First-principles data

- PrAuSb₂ in #129: r2SCAN+rVV10 volume 25 Å3/atom
- simple cubic barium bismuthate(210) surface: r2SCAN specific surface energy 0.6 J/m^2
- LiNiAsO₄ in #74: HSE06 volume 10 Å3/atom
- CaPt₃As(201) surface in #129: the study of adsorption in HSE06 (starting from r2SCAN's structures) H adsorption energy (HSE06) -0.72 eV, S adsorption energy (HSE06) -1.946 eV, hydrogen adsorption energy minus sulfur adsorption energy with the HSE06 hybrid functional 1.23 eV
- ZrMoO₄(111) surface in #141: r2SCAN+rVV10 specific surface energy 1.5 J/m^2
- Sc2In3 in P4/m: r2SCAN (remark: the magnetic order is undecided) largest site-resolved magnetic moment 0.11 μ_B, saturation magnetic polarisation J_s 0.03 T, spin polarization ratio at the Fermi energy (absolute value) 14 %, energy of the lowest non-ferromagnetic order relative to the ferromagnetic state 1 meV per magnetic atom
- BaGdCl₅ in #15: an estimate of Ce³⁺'s light (r2SCAN+U ΔSCF and a learned potential's force constants) estimated Ce³⁺ Stokes shift 0.13 eV, predicted full width at half maximum of each of the two Ce³⁺ emission sub-bands at 300 K 140 meV
- Zn₈Al₁₅VO₃₂ in #166: r2SCANh (remark: the magnetic order is undecided) largest site-resolved magnetic moment 1.53 μ_B, saturation magnetic polarisation J_s 0.04 T
- Ca2VO3 in P-3m1: r2SCAN+U+rVV10 ΔH_f -2.9 eV atom⁻¹
- Y₆GaTe₃Se₂ in #12, temperature: 300: r2SCAN+rVV10 r2SCAN BTE 4ph share of heat-carrying phonon scattering at T = 300 K 10.4 %, κ-weighted median phonon MFP (r2SCAN, BTE, 300 K) 30.9 nm
- Li₂Rh₂C in #123: r2SCAN volume 13 Å3/atom
- Y₂Zr₂N₃(101̄7) surface in #166: r2SCAN (remark: on (10−17), next to Zr) H₂ dissociated-state energy with the fragments next to each other (r2SCAN meta-GGA) -2.74 eV